Computed values

At the DD-RSH-CAM with spin-orbit coupling level, Br6 In1 Sb1 (C2) shows a calculated excess of the least direct gap over the band gap by DD-RSH-CAM of 0.44 eV. At the DD-RSH-CAM with spin-orbit coupling level, K2NiF4-type barium orthoplumbate shows a calculated excess of the least direct gap over the band gap by DD-RSH-CAM of 0.84 eV. At the DD-RSH-CAM with spin-orbit coupling level, Al1 As2 K2 Na1 (Ibam) shows a calculated excess of the least direct gap over the band gap by DD-RSH-CAM of 0.15 eV. According to DD-RSH-CAM with spin-orbit coupling, TlBi3O4I2 (Amm2) has a calculated excess of the least direct gap over the band gap by DD-RSH-CAM of 0.47 eV.